Calculated properties

- CuGe₂LaMn [No. 119], (001) slab, La termination above Ge and, on the other side, Ge termination above MnCu: r²SCAN mean surface excess energy per unit area 1.39 J m⁻², mean tensile surface stress averaged over in-plane directions 0.3 N/m